{"formula": "Pd-Au-Sn compound Pd2AuSn4", "sg": "R-3m, #166", "case": "(0001) surface, 9.2 Å film", "xc": "MS-PBEl", "remark": "doubtful: it includes the strain energy of another functional's geometry", "surface formation energy [J m⁻²]": 0.87}